We ran r²SCAN+rVV10 on a lithium-for-magnesium substitution in Au3 Cu1 Mg1 [C2/c] (substituted fraction x = 1/6) (remark: doubtful: it includes the strain energy of another functional's geometry) and found that its substitution energy is 0.17 eV.